According to r²SCAN+rVV10, wurtzite AlN with 8.33% Zn and 8.33% Si on the cation sublattice ((0001) film, in-plane biaxial strain +2%, a single quasi-random Al40Zn4Si4N48 configuration) has a mean in-plane Born effective charge of N (plane normal to c) of -2.54 e and a mean Z*∥(N), parallel to c of -2.71 e.
According to r²SCAN+rVV10, wurtzite AlN with 25% Ca and 25% Zr on the cation sublattice (zero pressure, one Al24Ca12Zr12N48 SQS) has a mean in-plane Born effective charge of N (plane normal to c) of -2.84 e and a mean Z*∥(N), parallel to c of -2.97 e.
According to r²SCAN+rVV10, wurtzite AlN with 8.33% Zn and 8.33% Ti on the cation sublattice ((0001) film, in-plane biaxial strain -3%, a single quasi-random Al40Zn4Ti4N48 configuration) has a mean in-plane Born effective charge of N (plane normal to c) of -2.58 e and a mean Z*∥(N), parallel to c of -2.77 e.
According to r²SCAN+rVV10, wurtzite GaN with 12.5% Zn and 4.17% Mo on the cation sublattice (zero pressure, one Ga40Zn6Mo2N48 SQS) has a mean in-plane Born effective charge of N (plane normal to c) of -2.64 e and a mean Z*∥(N), parallel to c of -2.80 e.
At the r²SCAN+rVV10 level, wurtzite AlN with 16.7% Be and 16.7% Zr on the cation sublattice (zero pressure, one Al32Be8Zr8N48 SQS) shows a mean in-plane Born effective charge of N (plane normal to c) of -2.70 e and a mean Z*∥(N), parallel to c of -2.90 e.
According to r²SCAN+rVV10, wurtzite GaN with 25% Mg and 25% Zr on the cation sublattice (zero pressure, one Ga24Mg12Zr12N48 SQS) has a mean in-plane Born effective charge of N (plane normal to c) of -2.80 e and a mean Z*∥(N), parallel to c of -3.00 e.
According to r²SCAN+rVV10, wurtzite Al0.67Sc0.33N in which Mg replaces 8.33% of the cations and O replaces 8.33% of the anions (zero pressure, one Al28Sc16Mg4N44O4 SQS) has a mean in-plane Born effective charge of N (plane normal to c) of -2.74 e, a mean Z*∥(N), parallel to c of -2.90 e, a mean in-plane Born effective charge of O (plane normal to c) of -2.28 e and a mean Z*∥(O), parallel to c of -2.51 e.
According to r²SCAN+rVV10, wurtzite GaN with 4.17% Ca and 4.17% Si on the cation sublattice (zero pressure, one Ga44Ca2Si2N48 SQS) has a mean in-plane Born effective charge of N (plane normal to c) of -2.64 e and a mean Z*∥(N), parallel to c of -2.77 e.
According to r²SCAN+rVV10, wurtzite Al0.83Sc0.17N doped with 8.33% La on the cation sites (zero pressure, one Al36Sc8La4N48 SQS) has a mean in-plane Born effective charge of N (plane normal to c) of -2.79 e and a mean Z*∥(N), parallel to c of -2.93 e.
According to r²SCAN+rVV10, wurtzite AlN with 8.33% Mg and 8.33% Zr on the cation sublattice ((0001) film, in-plane biaxial strain +3%, a single quasi-random Al40Mg4Zr4N48 configuration) has a mean in-plane Born effective charge of N (plane normal to c) of -2.62 e and a mean Z*∥(N), parallel to c of -2.87 e.
According to r²SCAN+rVV10, wurtzite GaN with 8.33% Mg and 8.33% Si on the cation sublattice ((0001) film, in-plane biaxial strain -2%, a single quasi-random Ga40Mg4Si4N48 configuration) has a mean in-plane Born effective charge of N (plane normal to c) of -2.59 e and a mean Z*∥(N), parallel to c of -2.73 e.
According to r²SCAN+rVV10, wurtzite Al0.67Sc0.33N with Ga on 25% of the cation sites (stress-free, one quasi-random Al20Sc16Ga12N48 cell) has a mean in-plane Born effective charge of N (plane normal to c) of -2.78 e and a mean Z*∥(N), parallel to c of -2.93 e.
According to r²SCAN+rVV10, wurtzite Al0.83Sc0.17N with Y on 16.7% of the cation sites (stress-free, one quasi-random Al32Sc8Y8N48 cell) has a mean in-plane Born effective charge of N (plane normal to c) of -2.79 e and a mean Z*∥(N), parallel to c of -2.92 e.
At the r²SCAN+rVV10 level, wurtzite AlN with 4.17% Sr and 4.17% Zr on the cation sublattice (zero pressure, one Al44Sr2Zr2N48 SQS) shows a mean in-plane Born effective charge of N (plane normal to c) of -2.60 e and a mean Z*∥(N), parallel to c of -2.76 e.
At the r²SCAN+rVV10 level, wurtzite AlN with Mg on 8.33% of the cation sites and V on 4.17% of the cation sites (stress-free, one quasi-random Al42Mg4V2N48 cell) shows a mean in-plane Born effective charge of N (plane normal to c) of -2.53 e and a mean Z*∥(N), parallel to c of -2.70 e.
At the r²SCAN+rVV10 level, wurtzite Al0.67Sc0.33N in which Ti replaces 4.17% of the cations and C replaces 4.17% of the anions (zero pressure, one Al30Sc16Ti2C2N46 SQS) shows a mean in-plane Born effective charge of N (plane normal to c) of -2.80 e, a mean Z*∥(N), parallel to c of -2.98 e, a mean in-plane Born effective charge of C (plane normal to c) of -2.94 e and a mean Z*∥(C), parallel to c of -3.06 e.